Q: What does ωB97M-V//r2SCAN+rVV10 give for SiH3(NiPr2) on an a-SiO2 surface with an OH density of 4.1 nm⁻² (coverage 0.69 per nm², reacted: split into SiC6H16N (on O) and H (on Si), 1 Si-H bond opened) (remark: the same calculation in r2SCAN+rVV10 missed its lab check; one small patch, and a learned potential made the glass; the surface is metastable, as it has a lower form; other products may be lower)?
A: The reactive adsorption energy from the gas (negative if exothermic) is -1.69 eV.

Q: What does ωB97M-V//r2SCAN+rVV10 give for SiH3(NMe2) adsorbed on Si(100)-(2×1), with one F on each dimer atom (coverage 0.85 per nm², reacted: split into SiC2H8NF (with F from the surface, unbound) and H (on Si), 1 Si-H bond opened) (remark: not checked against measurements; other products may be lower)?
A: The reactive adsorption energy from the gas (negative if exothermic) is -1.30 eV.

Task: estimate the HSE06-D3//r2SCAN+rVV10 result for MoO2Cl2/m-HfO2(001) (clean surface) (coverage 0.95 per nm², reacted: split into MoO2Cl (on Hf and O) and Cl (on Hf), 1 Mo-Cl bond opened) (remark: not checked against measurements; the surface is metastable, as it has a lower form; other products may be lower).
Answer: reactive adsorption energy from the gas (negative if exothermic) -4.52 eV

Q: What does rev-vdW-DF2 give for SiHMe3 adsorbed on Mo(110), with half a layer of O in threefold hollows (2×1) (coverage 0.89 per nm², reacted: split into SiC3H9 (on O) and H (on Mo), 1 Si-H bond opened) (remark: not checked against measurements; other products may be lower)?
A: The reactive adsorption energy from the gas (negative if exothermic) is -1.65 eV.